W at the coincidence-site-lattice interface Ru(0001)/β-Si3N4(0001), ground-state solute site, one solute per 1.58 nm² of interface, lattice-matched at 25:3 surface cells with a 30° twist, Si3N4 strained by 2.6% and 2.6% / r2SCAN meta-GGA (remark: an idealized interface, with no sites tried inside the Si3N4) / shortest W-N distance from the solute 2.06 Å / shortest W-Ru distance from the solute 2.63 Å / Bader charge of the W solute 1.12 e / Hirshfeld magnetic moment of the W solute 0.00 μB / Voronoi volume of the W solute 14.4 Å³